Calculated properties

formula, functional, remark, result
the gas-phase reaction [B(vinyl)Cl2]2 → 2 B(vinyl)Cl2, ωB97M(2)//PBE0-D3(BJ), not checked against measurements; the dimer is a loose pair, Δ_dissH(298 K) 14.3 kJ/mol
the gas-phase reaction [Be(NEt2)2]2 → 2 Be(NEt2)2, PBE0-D3(BJ), not checked against measurements, Δ_dissH(298 K) 210.0 kJ/mol; reaction entropy at 298 K and 1 bar 259 J/(mol K)